Calculated properties

With r2SCAN, we obtain for the Nb-W-Mo compound Nb2W4Mo3 (P-3m1) a formation energy of -0.05 eV per atom. Calculations on MgYRh2SnSi (C2/m) with BEEF-vdW (remark: doubtful: it includes the strain energy of another functional's geometry) yield a formation energy of -0.75 eV per atom. Calculations on Nb2Pt (I4/mcm) with MS1 (remark: doubtful: it includes the strain energy of another functional's geometry) yield a formation energy of -0.51 eV per atom. Calculations on BaSnS3 (Pnma) with LDA (remark: doubtful: it includes the strain energy of another functional's geometry) yield a formation energy of -1.38 eV per atom. Calculations on the Ti-V-Mo-Pd compound Ti3VMo4Pd4 (I4mm) with LDA (remark: doubtful: it includes the strain energy of another functional's geometry) yield a formation energy of -0.35 eV per atom. Calculations on the Ta-Ni-Ga compound TaNi2Ga (Fm-3m) with LDA (remark: doubtful: it includes the strain energy of another functional's geometry) yield a formation energy of -0.40 eV per atom. With HSE06, we obtain for LaOH (F-43m) a formation energy of -2.31 eV per atom. Calculations on AgSn4Se5 (silver tin selenide) (I4/m) with HSE06 (remark: doubtful: it includes the strain energy of another functional's geometry) yield a formation energy of -0.35 eV per atom.